Simulation summary

- KNa2VO4, (100)-oriented slab, about 14 Å thick (on the ordered crystal's own axes), with Se for the outermost O: PBEsol average distance from each atom to its closest neighbor 2.025 Å, z_max − z_min of the atomic positions 14.65 Å, distance from a substituent to the closest unsubstituted atom of the slab 2.286 Å
- CaMg2P2O8 (P-3), (10-11) surface, 11.5 Å film: HSE06 calculated energy gap 6.13 eV
- orthorhombic MoPt2Si3 (Pmc21, no. 26): optB86b-vdW density of states N(E) averaged over approximately EF ± 0.4 eV 0.215 states/eV per atom
- tetragonal Mg2NbPd3 (110) surface (P4/mmm, no. 123), 10.3 Å film: r²SCAN (remark: doubtful) density of states N(E) averaged over approximately EF ± 0.2 eV 0.482 states/eV per atom